{"formula": "GaAlSbAs", "sg": "Pmm2", "xc": "HSE06", "calculated Eg^dir [eV]": 0.983}
{"formula": "monoclinic Ge6S2SeTe3", "sg": "C2/m", "xc": "r2SCAN", "formation enthalpy [eV atom⁻¹]": -0.04}
{"formula": "trigonal Rb3Cl2Br", "sg": "P-3m1", "xc": "PBEsol+D3", "electron band mass [m0]": 0.40}
{"formula": "SiC2N4", "sg": "Pn-3m", "case": "+2% biaxial strain in the (001) plane", "xc": "PBEsol", "remark": "doubtful", "hole effective mass (harmonic mean over directions) [m0]": 0.873}
{"formula": "cubic Ba2IrZnS6", "sg": "Fm-3m", "xc": "PBEsol", "Poisson's ratio νH in the Hill approximation": 0.419, "longitudinal sound speed in the polycrystalline material [km s⁻¹]": 4.061, "polycrystalline shear wave velocity [km s⁻¹]": 1.519, "elastic-constant Debye temperature TD [K]": 184.6}
{"formula": "tetragonal CdB2O4", "sg": "I4/m", "xc": "mTASK", "calculated bandgap [eV]": 4.80}
{"formula": "orthorhombic B4NP2As", "sg": "Pmm2", "xc": "mBEEF", "hole effective mass (harmonic mean over directions) [m0]": 0.304}
{"formula": "Pt2AuSn4", "sg": "R-3m", "xc": "PET-OMat-S (machine-learned potential)", "lowest Γ-point phonon frequency excluding acoustic modes (imaginary reported as negative) [1/cm]": 41.20}
{"formula": "monoclinic BaSn2O3", "sg": "C2/c", "case": "under 2 GPa pressure", "xc": "PBEsol", "volume [Å^3/atom]": 19.4}
{"formula": "tetragonal Na4TeO5", "sg": "I4", "xc": "HLE16", "electron band mass [m0]": 0.97}
{"formula": "rhombohedral Pb3Cd2S3Te2", "sg": "R3m", "xc": "PET-MAD-S 1.6 (machine-learned potential)", "bulk modulus [GPa]": 53}
{"formula": "beta-Li3N", "sg": "P63/mmc", "case": "shear strain of +3% between the [11-20] and [1-100] directions", "xc": "RS-DDH", "calculated bandgap [eV]": 2.56, "measured": "unstrained Li3N (P6/mmm): band gap = 2.2 eV (300 K)"}